We ran rSCAN on hcp Mg (space group P63/mmc) (-3.6% biaxial strain in the (11-20) plane) and found that its calculated Eg is 0.0 eV. Measurements on unstrained Mg (hex, P63/mmc) find a band gap of 0 eV (a metal, no gap).
When tetragonal ordered Zr0.5Ti0.5Se2 (space group I-4m2) ([100] axis strained uniaxially by +1.5%) is calculated with DFT (PBE) (remark: doubtful), the density of states N(E) averaged over approximately EF ± 0.2 eV is 0.228 states/eV per atom.
We ran vdW-DF-C09 on trigonal GaBNP (space group P3m1) (at 2 GPa) and found that its cell volume per atom is 13 Å³ per atom.
When cubic niobium nitride is calculated with DFT (PBE), the formation energy is -1.0 eV per atom. In the lab, NbN (hexagonal) shows a formation enthalpy of -55.9 kcal/mol, or -1.21 eV/atom (298 K).